{"compound": "hydroxylated m-HfO2(-111) surface with 2.3 nm⁻² terminal and 2.3 nm⁻² bridging OH", "system": "reaction O-H* + ZnMe2 → O-ZnMe* + CH4 (first ligand exchange), 1.31 nm² supercell", "method": "transition-state theory on RPBE//r2SCAN+rVV10", "remark": "r2SCAN+rVV10 missed its lab check on barriers; the reference surface relaxed to a lower form", "log10(r/s⁻¹) per free site from the gas at 1 Torr and 100 °C": -13.9, "log10(r/s⁻¹) per free site from the gas at 1 Torr and 200 °C": -10.8, "log10(r/s⁻¹) per free site from the gas at 1 Torr and 300 °C": -8.7, "log10(r/s⁻¹) per free site from the gas at 1 Torr and 400 °C": -7.3}
{"compound": "α-cristobalite SiO2(101) with 4.9 Q³ silanols/nm²", "system": "Ni atom (in HNiS; bonded to S, and to 2 O of the surface) of the adsorbed product of the step O-Ni(C5H5)* + H2S → O-Ni(SH)* + CpH (earlier: NiCp2 binds at O-H and loses Cp as CpH), at a coverage of 0.61/nm²", "method": "HSE06 ΔSCF on r2SCAN+rVV10 geometries", "remark": "its lab check passed, but had no case like this; its calibration, in a metal, may not carry over; the product may have lower forms; less sure, as electrons probably drifted into a level that the hole pulls down; about the mean of a spin-split line; functionals disagree widely; less sure for a transition metal in a compound", "Ni 2p3/2 binding energy (referenced to the vacuum level of the adsorbate-free surface, calibrated to one measured line) [eV]": 862.22}
{"compound": "m-zirconia", "system": "gallium-vacancy pair (Ga_Zr–V_O), charge +2, spin 1/2, on the O site with 3 Zr at a mean 2.09 Å, about C1 symmetry, nucleus: O with 1 Ga at 1.92 Å and 2 Zr at 2.07 to 2.20 Å, 2.57 Å from the atom with the most spin", "method": "r2SCAN on HSE06 geometries", "¹⁷O nuclear quadrupole coupling e²Qq/h [MHz]": -3.26, "local spin population from Voronoi analysis [electrons]": 0.093}
{"compound": "SiO2 on the {0001} faces of 4H-SiC", "system": "C atom (bonded to 3 C at 1.50 to 1.51 Å; 0.5 Å from the defect's centre; 1.5 Å into the 4H-SiC from the interface at the C face (000-1) of 4H-SiC) at a Si vacancy (charge +2; 1.4 Å into the 4H-SiC from the interface at the C face (000-1) of 4H-SiC) in a stack", "method": "HSE06", "remark": "one small model of the interface; atoms move off their sites", "ground-state IAO charge of C [e]": 0.19}